[HSE06@PBE] orthorhombic ZnSb (space group Pbca), (010) surface, 11.7 Å film: CBM depth below vacuum = 3.9 eV